Computed values

| crystal | space group | case | functional | remark | result | experimental value |
|---|---|---|---|---|---|---|
| Al<sub>4</sub>Ni<sub>3</sub>Pt | I4/mmm | neutral Al<sub>Pt</sub>, supercell size: 32 atoms, reference: pure elements | PET-OMAD-S (machine-learned potential) | - | formation enthalpy 2.37 eV | - |
| (001) In<sub>2</sub>AgAu<sub>8</sub> surface | Immm | 17.7 Å thick layer | r2SCAN | - | mean nearest-neighbour distance 2.818 angstrom; extent of the slab's atomic coordinates along the surface normal 15.98 angstrom; separation of the closest pair of atoms 2.779 angstrom | - |
| (10-10) Ca<sub>2</sub>SrO<sub>3</sub> surface | P-3m1 | 6.0 Å thick layer | HSE06 | - | ionization energy 2.59 eV | - |
| CoSrAsO<sub>6</sub> | P312 | - | PBEsol | - | elastic constant C<sub>44</sub> 44.93 GPa; maximum atom-resolved spin moment 1.157 μB; Voigt-Reuss-Hill Poisson ratio ν<sub>VRH</sub> 0.304; polycrystalline longitudinal elastic wave velocity v<sub>l</sub> 6.241 km/s; v<sub>t</sub> (polycrystal) 3.311 km/s; θ<sub>D</sub> from the mean sound velocity 477.3 K | - |
| SnGaInAu<sub>3</sub> | P2<sub>1</sub>/m | neutral V<sub>Au</sub> (next to 3 Au, 3 Ga, 3 In and 1 Sn), 24-atom simulation cell | PBEsol | - | density of electronic states g(E) within roughly 0.4 eV on either side of the Fermi level 0.346 states/eV per atom | - |
| Pb<sub>2</sub>OClI | C2/m | N<sub>O</sub>, 1 of 6 replaced | r2SCAN | - | ΔE<sub>sub</sub> 4.70 eV | - |
| MgIn2 | I4/mmm | Cd substituting for Mg, 1 in 9 | PBEsol | - | a 3.303 angstrom; lattice parameter c 13.00 angstrom; mean dopant–neighbour distance over the 12 closest atoms 3.199 angstrom; volume change per atom 0.198 % | - |
| (001) VTi<sub>3</sub>O<sub>8</sub> surface | Immm | 9.7 Å thick layer | PBEsol | - | magnetic moment per atom 0.08 μ_B/atom | - |
| (110) TlCdLi<sub>2</sub> surface | F-43m | 4.8 Å thick layer | r2SCAN+D4 | doubtful | WF 3.72 eV | - |
| Ga<sub>2</sub>In<sub>4</sub>PAs<sub>5</sub> | Pmm2 | neutral V<sub>In</sub> (site 3 of 4), supercell size: 24 atoms, reference: pure elements | r2SCAN | - | formation enthalpy 3.92 eV | - |
| AlAuAg | Fmm2 | - | HSE06 | - | computed band gap E<sub>g</sub> 0.00 eV | - |
| Ag<sub>2</sub>Au<sub>3</sub>In<sub>5</sub>Ni<sub>2</sub> | Imm2 | - | r2SCAN | - | average bond length from In to its 12 closest atoms 3.020 angstrom | - |
| Ni<sub>5</sub>Pt<sub>3</sub>Fe<sub>4</sub> | Pm | neutral V<sub>Ni</sub> (site 3 of 3), 24-atom simulation cell | PBEsol | - | mean outward displacement of first-shell atoms from the defect site -0.012 angstrom; maximum displacement of a host atom from its unrelaxed position 0.050 angstrom | - |
| tantalum(V) oxide | Pmmn | Sb<sub>Ta</sub>, 25% Sb-doped | HSEsol | - | computed largest energy gap near the Fermi level 2.961 eV; computed E<sub>gap</sub> (HOMO-LUMO) 2.961 eV | undoped Ta2O5 (phase not stated): band gap = 3.9 eV |
| Ni<sub>9</sub>VSc<sub>2</sub> | P4/mmm | W<sub>V</sub>, 1 of 4 replaced | HSE06 | doubtful: it includes the strain energy of another functional's geometry | ΔE<sub>sub</sub> 0.54 eV | - |
| CuNiO2 | C2/m | - | LDA | - | density of electronic states g(E) within roughly 0.2 eV on either side of the Fermi level 0.372 states/eV per atom; mean Fermi speed 2.308 10⁵ m/s; spin polarisation near the Fermi level 47.67 %; maximum atom-resolved spin moment 1.003 μB | - |